Compound, Space group, System, Theory, Remark, Result
amorphous InGaZnO4 of low density (4.75 g/cm³), -, "Zn atom (bonded to 4 O at 1.93 to 2.04 Å), defect-free, quenched sample 4", r2SCAN with semicore states, such values missed their lab check; a learned potential made the glass, QCC C_Q for Zn-67 47.8 MHz
Si(001)-(2×1) with SB steps having rebonded edges and H passivation away from the reaction site, -, "reaction C2H2(g) → C2H2* (addition to dangling bonds; one C atom bonds to each site) at two neighbouring rebonded atoms at a step's foot (bare Si and bare Si), 4.73 nm² slab cell", HSE06-D3(BJ)//r2SCAN+rVV10, not checked against measurements, E_rxn (product vs. separated reactants) -3.41 eV
splitting of chemisorbed SiBrCH3 into adsorbed SiCH3 and a bromine adatom on Si-terminated C54-type TiSi2(111), -, -, optB88-vdW//rev-vdW-DF2, not checked against measurements, "surface reaction energy ΔE, each adsorbate in its own cell 0.10 eV"
amorphous In-Zn oxide (In:Zn = 1:1), -, "In atom (bonded to 6 O; 3.07 Å from the defect) at interstitial H (charge +1; as a hydroxyl; nearest metals Zn at 2.4 Å, Zn at 2.6 Å, In at 2.6 Å, In at 2.8 Å and In at 3.0 Å)", r²SCAN, "not checked against measurements; a learned potential made the glass; without the cell's charged background, about 0.2 eV higher per unit of positive charge; with the core hole its sign may differ", "initial-state chemical shift of the In 1s binding energy from its mean in the defect-free film -0.66 eV; ΔEB(In 1s, initial state) with respect to the same site in the defect-free cell 0.18 eV"
the gas-phase reaction Cu(hfac)2(C2H4) → Cu(hfac)2 + C2H4, -, hfac: hexafluoroacetylacetonato, r2SCAN-D4//PBE0-D3(BJ), this method missed its lab check; a ligand is only loosely held, bond dissociation enthalpy (BDE) at 298 K 27.0 kJ mol⁻¹
Cl atom loss from gaseous ZrFCl to form ZrF, -, -, B2GP-PLYP-D3(BJ)//ωB97X-D3(BJ), not checked against measurements; a ground state's spin is unsure; spin-contaminated, D_0 5.21 eV
"aqueous cleavage of the Zn-O bond of Zn(OH)(H2O)2-OGa(OH)2(H2O) (a cluster model of an oxide of In, Ga, Zn or Sn, such as IGZO or ITO) by HF with H3O⁺", -, "3 extra explicit H2O, [preassociated etchant] = 1 M, via initial coordination of the entering group to the metal", LC-ωPBE-D3(BJ)/SMD//B3LYP-D4, "this method missed its lab check; the metal has fewer neighbors than in many solids, so may react far more easily than its film; the metal may hold too few waters; ωB97M-V's barriers on metals are below measured ones; forms with a further bridge, which can be much lower, were left out", "effective activation Gibbs energy at 25 °C (maximum rise above the lowest preceding minimum, reactants included) 26.0 kJ mol⁻¹; log₁₀(k_TST/s⁻¹) per bond (25 °C, [preassociated etchant] = 1 M) 8.2"
Ir(CH2CHCH2)(CO)* dissociation into Ir(CO)* and CH2CHCH2* on Ir(111), -, -, RPBE//rev-vdW-DF2, -, forward activation barrier from the adsorbed reactant 0.92 eV
clean (111) facet of Cu2O, -, "ordered monolayer of the sulfonic acid C18H38O3S (R-SO3H → RSO3* + H*, R = octadecyl, H* on a surface anion)", BEEF-vdW on rev-vdW-DF2 geometries, "not checked against measurements; a non-stoichiometric surface may be more stable; a small difference, which magnifies errors; at one density or more, not every molecule is bonded to the surface; at one density or more, protons moved, so the layer isn't quite the equation's product; at one density or more, includes a rearrangement of the surface", "ΔE per added molecule (3.23 → 4.84 molecules/nm², ΔE < 0 favorable) -1.0 eV"
dissociation of adsorbed SiCl3CH2CHCH2 into adsorbed SiCl2CH2CHCH2 and an adsorbed Cl atom on Si-terminated IrSi(011) (axes b < a < c), -, -, rev-vdW-DF2, not checked against measurements, "surface reaction energy ΔE, each adsorbate in its own cell -1.56 eV"
C at the coherent Σ3 (112)[1-10] twin STGB of Mo (bcc), -, solute coverage 1.37 atoms/nm², r²SCAN, this method missed its lab check, "E_seg at the most stable site (reference: most stable site in bulk Mo, negative = bound) -1.34 eV"
amorphous SiO2 with 4.1 OH/nm², -, "reaction O-H* + (O)2AlCl* → (O)3Al* + HCl (later ligand exchange; following O-H* + AlCl3 → O-AlCl2* + HCl and then O-H* + O-AlCl2* → (O)2AlCl* + HCl; the grafted Al is bonded to two O and one OH of the surface), 1.45 nm² slab cell", rev-vdW-DF2//r2SCAN+rVV10, not checked against measurements; one patch of a glass that a learned potential made, reaction energy with products at infinite separation 1.36 eV; energy change of reaction to the separated products at the most favorable site identified 1.27 eV; pre-desorption reaction energy (to adsorbed products) 0.95 eV; desorption energy of the gaseous product 0.40 eV
gas-phase dissociative electron attachment e⁻ + Ti(SiMe3)Cl3 → TiCl3⁻ + SiMe3, -, -, ωB97M-V//ωB97X-D3(BJ), not checked against measurements, thermochemical reaction threshold ΔE(0 K) -0.28 eV
hexagonal WB4, "P63/mmc, #194", -, rev-vdW-DF2, -, minimum B-B distance 1.724 Å; nearest B–W separation 2.242 Å; minimum W-W distance 2.951 Å
gas-phase reaction La(iPrCp)3 + H2O → La(iPrCp)2(OH) + iPrCpH, -, -, PBE0-D3(BJ), -, "absolute value of the TS imaginary frequency 1006 1/cm; dTS(O-H), breaking bond 1.373 Å; dTS(La-C), breaking bond 3.092 Å; transition-state C-H bond length (bond being formed) 1.300 Å; transition-state La-O bond length (bond being formed) 2.352 Å"
bare Cu(100) surface, -, "ordered monolayer of the phosphonic acid C12H27O3P (R-PO(OH)2 → RPO3H* + ½ H2, R = dodecyl), 5.26 molecules/nm², 2 per cell", BEEF-vdW on rev-vdW-DF2 geometries, "this kind of calculation missed its lab check; such changes were mostly too negative; a proton has passed between the heads, so the equation gives their average form", WF shift vs. uncoated substrate -0.68 eV
the gas-phase reaction HfCp2Cl2 + Si(OH)(CH3)(OSiH3)2 → Hf(OSi(CH3)(OSiH3)2)Cp2Cl + HCl, -, second reactant: a molecular model of a silanol beside a methyl; surface modeled: a low-k organosilicate, PW6B95-D3(BJ)//ωB97X-D3(BJ), not checked against measurements; the saddle lies below the separated products, "enthalpy of activation at 298 K (singlet pathway, from separated reactants) -17.1 kJ mol⁻¹"
amorphous indium gallium oxide with an atomic In:Ga ratio of 1:2, -, "O atom (bonded to 3 Ga at 1.85 to 1.92 Å), undefected host, quenched structure no. 2", LAK on r2SCAN geometries, such values missed their lab check; a learned potential made the glass, C_Q (e²qQ/h) of ¹⁷O 5.25 MHz
"H transfer from adsorbed N2H4 to adsorbed acac, giving Hacac* + NH2NH*, on Rh(211)", -, "Hacac: acetylacetone (enol), acac: acetylacetonate", r2SCAN+rVV10//rev-vdW-DF2, the same calculation in rev-vdW-DF2 missed its lab check; a lower minimum lies just before the saddle; the slab's lower magnetic state isn't used, barrier height from the separately adsorbed reactants 0.45 eV
"one Pt atom on free-standing monolayer 1T-SnS2 with two S vacancies, one in each face and as close as they can be", -, where it lands, r2SCAN+rVV10, this method missed its lab check, out-of-plane distance from the center plane of the sheet 0.63 Å
polar Pca2_1 Hf0.5Zr0.5O2(001) slab between the Ti faces of two TiN(111) electrodes shorted together, -, "6-cation-layer ordered-alloy film, NaCl-type TiN coherently strained to it, single domain, atomically abrupt interfaces, cubic fluorite as the polarization reference", PBEsol with a finer k-mesh on r2SCAN+rVV10 geometries, the same calculation in HSE06 missed its lab check; the film is so thin that its interfaces distort its middle; the film became distorted at an interface, n-type Schottky barrier with polarisation pointing away from the interface 0.66 eV; n-type Schottky barrier with polarisation pointing towards the interface 0.36 eV; p-type Schottky barrier with polarisation pointing away from the interface 3.30 eV; EF − EV at the interface that the polarisation points towards 3.59 eV
first transition state in the aqueous cleavage of the Hf-N bond of Hf(OH)3-NHHf(OH)3 (a cluster model of the oxidised surface of a nitride of Hf) by HF with H3O⁺, -, "3 further explicit waters, etchant at 1 mol/L, its parts already together, a path on which the metal first binds the new group; at this point: Hf-F forms", ωB97M-V/SMD//B3LYP-D4, -, "Wiberg bond index of the Hf–N bond to the leaving group 0.50; q_IAO(central Hf) 1.76 e; leaving-nitrogen IAO charge -0.96 e; WBI(Hf–F, forming) 0.10"
the reaction Ta(CH3)3Cl2* + SiI3* → Ta(CH3)3Cl* + SiClI3* on Si-terminated TaSi2(10-12), -, -, rev-vdW-DF2, this method missed its lab check, barrier height from the separately adsorbed reactants 1.99 eV
reaction TiCl4(g) + 3 Al(CH3)3(g) → Al3Ti(s) + 5/2 C2H6(g) + 4 CH3Cl(g), -, -, optB88-vdW//rev-vdW-DF2, "this method missed its lab check, putting depositions too far uphill", "ΔE_elec of reaction 3.06 eV; free energy change of the reaction at 200 °C, 1 bar of each gas 2.82 eV; free energy change of the reaction at 300 °C, 1 bar of each gas 2.72 eV; free energy change of the reaction at 400 °C, 1 bar of each gas 2.63 eV"
homogeneous gas-phase silylation step AlH(CH3)2 + Si2Cl6 → AlH(SiCl3)(CH3) + SiCl3CH3, -, -, PBE0-D3(BJ)//ωB97X-D3(BJ), not checked against measurements, "enthalpy of activation at 298 K (singlet pathway, from separated reactants) 76.5 kJ mol⁻¹"
a shorted capacitor of polar (Pca21) Hf0.5Zr0.5O2 (001) between W(110) electrodes, -, "8 cation planes thick, ordered alloy, bcc W strained to fit the film, abrupt single-domain model, polarization counted from cubic fluorite, with 1 O removed for each outermost cation at its top interface, polarized toward the top interface, at the interface that the polarization points away from", r2SCAN+rVV10, not checked against measurements, 2D density of O(film)···W(electrode) close contacts 18.9 per nm²; smallest interatomic separation between film-side O and electrode-side W 2.08 Å; average O(film)–W(electrode) contact distance 2.18 Å; 2D density of Zr(film)···W(electrode) close contacts 13.9 per nm²; smallest interatomic separation between film-side Zr and electrode-side W 2.91 Å; average Zr(film)–W(electrode) contact distance 3.37 Å
Br atom loss from gaseous RuO2Br to form RuO2, -, -, PBE0-D3(BJ)//ωB97X-D3(BJ), not checked against measurements, D_0 2.87 eV
zinc blende SiGe, -, "P_Ge–Va_Si center, an ordered alloy, charge -2, spin 1/2, about Cs symmetry, nucleus: Si with 4 Ge at 2.40 to 2.41 Å, 6.22 Å from the atom with the most spin, mean of 2 alike", DD-PBE0 on HSE06 geometries, -, spin-up minus spin-down electron count in the atom's Voronoi cell 0.009 electrons
gas-phase reaction BMe3 + HF → BMe2F + CH4, -, -, r2SCAN-D4//PBE0-D3(BJ), -, "reaction enthalpy change, ΔH_rxn (298 K) -154.3 kJ mol⁻¹"
"Ta,N-codoped polar orthorhombic HfO2 (Pca2₁) with Ta on 12.5% of cation sites and N on 6.25% of anion sites", -, "no applied stress, random alloy modelled by one Hf28Ta4O60N4 SQS, single-domain, axis convention: 1 the longest axis, 3 parallel to P on the fluorite-referenced branch", DFT-LDA, not checked against measurements, elastic stiffness coefficient c11 (Voigt notation) 440 GPa; elastic stiffness coefficient c22 (Voigt notation) 429 GPa; elastic stiffness coefficient c33 (Voigt notation) 423 GPa; elastic stiffness coefficient c23 (Voigt notation) 148 GPa; elastic stiffness coefficient c13 (Voigt notation) 139 GPa; elastic stiffness coefficient c12 (Voigt notation) 173 GPa
clean Ru(0001) surface, -, "reaction SiMe2Cl2 → C2H5Cl2Si* + H* (by C-H scission; SiMe2Cl2 = dichlorodimethylsilane), lateral cell area: 1.01 nm²", rev-vdW-DF2//r2SCAN+rVV10, not checked against measurements, reaction energy to the adsorbed products relative to the separated reactants (annealed surface) -1.12 eV
monolayer In2S3 in the α-In2Se3 structure, -, "at +4% biaxial strain, uniform polarization reversal at fixed lattice, at the transition state", r2SCAN+rVV10, not checked against measurements, d_min(In–S) for In with CN = 6 2.54 Å; longest In–S bond distance at the 6-coordinate In site 3.34 Å